DFT results

## gas-phase dissociative ionization e⁻ + Cu(hfac)(vtms) → Cu(hfac) + SiMe3(vinyl)⁺ + 2 e⁻, hfac: hexafluoroacetylacetonato, vtms: vinyltrimethylsilane
r2SCAN-D4//ωB97X-D3(BJ) results
remark: not checked against measurements
E_th (thermochemical, 0 K): 11.03 eV

## gas-phase reaction ZnH(OH) → Zn + H2O
ωB97M(2)//PBE0-D3(BJ) results
remark: not checked against measurements
enthalpy of reaction at 298 K: 32.6 kJ/mol